First-principles data

Calculations on zinc-blende LiF (space group F-43m) with r²SCAN's harmonic phonons yield a zero-point correction to E_g from r2SCAN phonons, excluding lattice expansion of -977 meV and a vibrational correction to E_g at 300 K and fixed lattice constants from r2SCAN lattice dynamics of -1229 meV.

With r²SCAN's harmonic phonons, we obtain for Al1 As1 Se1 Zn1 (space group R3m) a zero-point correction to E_g from r2SCAN phonons, excluding lattice expansion of -77 meV and a vibrational correction to E_g at 300 K and fixed lattice constants from r2SCAN lattice dynamics of -169 meV.

With r²SCAN's harmonic phonons, we obtain for Al1 Mn1 Si1 (space group I4mm) a zero-point correction to E_g from r2SCAN phonons, excluding lattice expansion of -88 meV and a vibrational correction to E_g at 300 K and fixed lattice constants from r2SCAN lattice dynamics of -118 meV.

Calculations on O5 P1 Sb1 (space group C2/c) with r²SCAN's harmonic phonons yield a zero-point correction to E_g from r2SCAN phonons, excluding lattice expansion of -604 meV and a vibrational correction to E_g at 300 K and fixed lattice constants from r2SCAN lattice dynamics of -749 meV.

Calculations on Ag1 Al3 As2 Se2 (space group P4̄m2) with r²SCAN's harmonic phonons yield a zero-point correction to E_g from r2SCAN phonons, excluding lattice expansion of -64 meV and a vibrational correction to E_g at 300 K and fixed lattice constants from r2SCAN lattice dynamics of -105 meV.